Crystal, Symmetry, Theory, Result
Ag₅Br₄F, "R3m, no. 160", DFT-HSE06, calculated band gap 1.25 eV
YScZr₂P₄, "P2/m, no. 10", DFT-r2SCAN, average interband ε₂ between 800 and 2500 nm 6.9
CeBe₁₃, "Fm-3c, no. 226", DFT-r2SCAN, per-atom electron population of the occupied Ce(5d) states 2.4; centre of gravity of the occupied Ce 5d states with respect to the Fermi energy -2.52 eV; per-atom electron population of the occupied Ce(4f) states 0.9; centre of gravity of the occupied Ce 4f states with respect to the Fermi energy -0.39 eV
Ba₂Sr₂Zn₃, "R-3m, no. 166", DFT-r2SCAN, wavelength at the reflectance minimum 610 nm; reflectance at the dip 51 %
SrRh₂Ga₃, "P6/mmm, no. 191", DFT-r2SCAN, Sr 4d projected DOS at the Fermi level (states/eV per Sr atom) 0.45; Rh 4d projected DOS at the Fermi level (states/eV per Rh atom) 0.60; Ga 4s projected DOS at the Fermi level (states/eV per Ga atom) 0.022; Ga 4p projected DOS at the Fermi level (states/eV per Ga atom) 0.41
C12H13ClN2O, Pmn21, r2SCAN+rVV10, formation enthalpy -0.18 eV per atom
Rb₄AsH, "C2/c, no. 15", r2SCAN+rVV10, electron density-of-states effective mass 1.1 m_0; N_c at 300 K 3e+19 cm⁻³; E_CB2 − E_CB1 0.71 eV; hole mass 3.6 m_0; valence band DOS mass 7.1 m_0; valence-band effective DOS at 300 K 4.8e+20 cm⁻³
YSe3O9, Cc, r2SCAN shifted to the HSE06 gap, calculated excess of the optical onset over the energy gap 0.20 eV; photon energy hν at the 10 per micron onset of direct absorption 2.20 eV; direct absorption coefficient at 589 nm 0.00 per μm; theoretical maximum power conversion efficiency of a 0.5 μm thick solar cell from direct absorption 18.0 %